Simulation summary

[r²SCAN] In5Ge (Cmmm), (010)-oriented surface, film thickness 8.2 Å: E_vac − E_F = 3.95 eV
[r²SCAN] FeCoPd2 (I4/mmm), (100)-oriented surface, film thickness 7.5 Å: E_vac − E_F = 4.61 eV